First-principles data

Mg₂Sc₂Cu₃Zn [P4̄m2], using the Mg₂Sc₂Au₃Zn cell parameters / HSE06 / calculated energy gap 0.00 eV
IrPdCuGa [F-43m], +2% biaxial strain in the (001) plane / PBEsol / calculated energy gap 0.00 eV